Computed values

* Hf2NbRh (P4/mmm, tetragonal): DFT-r2SCAN logarithmic volume derivative of the magnetic moment 17.9, inverse volume compressibility 157 GPa
* TaFe4In (F-43m, cubic): DFT-r2SCAN logarithmic volume derivative of the magnetic moment 1.11, inverse volume compressibility 164 GPa
* Y4ZrZn5 (P4/mmm, tetragonal): DFT-r2SCAN logarithmic volume derivative of the magnetic moment 1.71, inverse volume compressibility 71.8 GPa
* Pb2Mn3(HPO4)2(PO4)2 (P2_1/c, monoclinic): r²SCAN+U logarithmic volume derivative of the magnetic moment 0.04, inverse volume compressibility 56.2 GPa
* Sc2C (discandium carbide) (P6_3/mmc, hexagonal): DFT-r2SCAN logarithmic volume derivative of the magnetic moment 4.53, inverse volume compressibility 70.9 GPa
* Ho2Fe17C3 (R-3m): DFT-r2SCAN (remark: 4f moments left out) logarithmic volume derivative of the magnetic moment 0.71, inverse volume compressibility 155 GPa
* Ti3V3Pt2 (Pmm2, orthorhombic): DFT-r2SCAN logarithmic volume derivative of the magnetic moment 8.07, inverse volume compressibility 186 GPa
* LaYTi (P4/nmm): DFT-r2SCAN logarithmic volume derivative of the magnetic moment 1.08, inverse volume compressibility 41.1 GPa